First-principles data

Within r2SCAN+U, Cs<sub>4</sub>KPu<sub>3</sub>O<sub>12</sub> in I4/m is found to have an electrons per atom (filled shells, Pu 5f) of 4.8, a band centre from the valence band top (filled shells, Pu 5f) of -2.10 eV, an electrons per atom (filled shells, O 2p) of 4.6 and a band centre from the valence band top (filled shells, O 2p) of -2.35 eV.
Within r2SCAN, YHf<sub>2</sub>Zn<sub>6</sub> in P6/mmm is found to have an electrons per atom (filled shells, Y 4d) of 2.8, a band centre from the Fermi level (filled shells, Y 4d) of -2.15 eV, an electrons per atom (filled shells, Hf 5d) of 3.7, a band centre from the Fermi level (filled shells, Hf 5d) of -1.86 eV, an electrons per atom (filled shells, Zn 3d) of 9.9 and a band centre from the Fermi level (filled shells, Zn 3d) of -7.31 eV.
ZrPdAs in Pmmn was studied in r2SCAN, where its electrons per atom (filled shells, As 4p) equals 3.7 and its band centre from the Fermi level (filled shells, As 4p) equals -4.75 eV.
ErV<sub>2</sub>Ga<sub>4</sub> in I4/mmm was studied in r2SCAN, where its electrons per atom (filled shells, Er 5d) equals 2.3, its band centre from the Fermi level (filled shells, Er 5d) equals -2.79 eV, its electrons per atom (filled shells, V 3d) equals 3.9, its band centre from the Fermi level (filled shells, V 3d) equals -1.60 eV, its electrons per atom (filled shells, Ga 4s) equals 1.0 and its band centre from the Fermi level (filled shells, Ga 4s) equals -7.11 eV.
Within r2SCAN+U, Mn<sub>7</sub>W(PO<sub>4</sub>)<sub>12</sub> in P1 is found to have an electrons per atom (filled shells, Mn 3d) of 4.7, a band centre from the Fermi level (filled shells, Mn 3d) of -4.24 eV, an electrons per atom (filled shells, W 5d) of 3.0, a band centre from the Fermi level (filled shells, W 5d) of -5.71 eV, an electrons per atom (filled shells, P 3p) of 1.0 and a band centre from the Fermi level (filled shells, P 3p) of -5.21 eV.
Within r2SCAN, La<sub>2</sub>Rh<sub>3</sub>InAs<sub>4</sub> in P-4m2 is found to have an electrons per atom (filled shells, La 5d) of 2.1, a band centre from the Fermi level (filled shells, La 5d) of -2.99 eV, an electrons per atom (filled shells, La 4f) of 0.2, a band centre from the Fermi level (filled shells, La 4f) of -1.87 eV, an electrons per atom (filled shells, Rh 4d) of 8.3 and a band centre from the Fermi level (filled shells, Rh 4d) of -2.75 eV.
Ti<sub>3</sub>VIn<sub>2</sub>N<sub>2</sub> in P3m1 was studied in r2SCAN, where its electrons per atom (filled shells, In 5p) equals 2.3, its band centre from the Fermi level (filled shells, In 5p) equals -3.43 eV, its electrons per atom (filled shells, N 2p) equals 4.1 and its band centre from the Fermi level (filled shells, N 2p) equals -5.77 eV.
Within r2SCAN+rVV10, Cs<sub>2</sub>TlYBr<sub>6</sub> in P2<sub>1</sub>/c is found to have an electrons per atom (filled shells, Cs 5p) of 6.0, a band centre from the valence band top (filled shells, Cs 5p) of -6.91 eV, an electrons per atom (filled shells, Tl 6s) of 1.9, a band centre from the valence band top (filled shells, Tl 6s) of -3.22 eV, an electrons per atom (filled shells, Tl 6p) of 0.8 and an electrons per atom (filled shells, Y 4d) of 1.7.
SrScCmO<sub>4</sub> in Cmc2<sub>1</sub> was studied in r2SCAN, where its electrons per atom (filled shells, O 2p) equals 5.0 and its band centre from the valence band top (filled shells, O 2p) equals -1.78 eV.
Within r2SCAN+rVV10, Ba<sub>3</sub>Sc<sub>2</sub>Sb<sub>4</sub> in C2/m is found to have an electrons per atom (filled shells, Sb 5p) of 4.5 and a band centre from the valence band top (filled shells, Sb 5p) of -2.05 eV.
Ca<sub>2</sub>Zn<sub>2</sub>In<sub>3</sub> in Cmcm was studied in r2SCAN, where its electrons per atom (filled shells, Zn 3d) equals 10, its band centre from the Fermi level (filled shells, Zn 3d) equals -7.41 eV, its electrons per atom (filled shells, In 5s) equals 1.4, its band centre from the Fermi level (filled shells, In 5s) equals -5.66 eV, its electrons per atom (filled shells, In 5p) equals 3.0 and its band centre from the Fermi level (filled shells, In 5p) equals -2.07 eV.
LaRu<sub>2</sub>B<sub>2</sub> in Fddd was studied in r2SCAN, where its electrons per atom (filled shells, B 2p) equals 2.3 and its band centre from the Fermi level (filled shells, B 2p) equals -3.12 eV.